Computed values

With r2SCAN molecular dynamics, we obtain for the recoil ejection of Si from the surface of 4H-SiC(0001̄):H, one H per outermost C atom (kick along the outward normal to the Si atom, which has 4 Si-C bonds to the surface and lies 1.70 Å below the highest atom, 0.98 nm² cell at 0 K) (remark: not checked against measurements) an estimated outward translational energy of the desorbed Si atom after a recoil of 17.81 eV of 0.24 eV and an estimated outward translational energy of the desorbed Si atom after a recoil of 18.79 eV of 1.08 eV.